Simulation summary

With optB88-vdW//rev-vdW-DF2, we obtain for the reaction Ru(CH2C(CH)CH2)(CO)3* → Ru(CO)3* + CH2C(CH)CH2* on Ru(10-11) (remark: the same calculation in rev-vdW-DF2 missed its lab check; only an estimate, as no saddle converged) an activation barrier relative to the adsorbed reactant of 0.47 eV.